Computed values

According to HSE06 ΔSCF on r2SCAN+rVV10 geometries, a Sn atom (in C8H26N4Sn; bonded to 4 N, and to Ge of the surface) of reacted Sn(NMe2)4 (turned into C8H26N4Sn (with H2 from the slab, on Ge)) on dimerized (100) face of Si0.5Ge0.5, each dimer carrying OH on its silicon atom and H on its germanium atom, with the OH groups zigzagging from side to side along the row (adsorbate coverage of 0.82 per nm²) (remark: not checked against measurements; one random arrangement of the alloy; other products may be lower) has a Sn 3d5/2 BE shift referenced to Sn bonded to 4 N in the free tetrakis(dimethylamino)tin molecule of -0.78 eV.